Computed values

At the r2SCAN+rVV10 level, a Sn substitutional on Ge (Sn<sub>Ge</sub>) in MnLaGe (space group P4/nmm) (1 in 8) (remark: doubtful: it includes the strain energy of another functional's geometry) shows a substitutional energy of 0.3 eV.
At the LDA level, a film with its surfaces parallel to the (101) planes of cadmium monoxide (about 10 Å thick, with Zn for the outermost Cd) shows an EA of 5.3 eV.
According to HSE06, a neutral As vacancy (site 1 of 4) in Ga7AlP4As4 (space group R3m) (48-atom cell, from the pure elements) (remark: doubtful: it includes the strain energy of another functional's geometry) has a formation enthalpy of 3.7 eV.
At the r2SCAN+rVV10 level, As<sub>2</sub>OS<sub>2</sub> (space group C2/m) shows an effective mass of electrons of 0.47 m₀.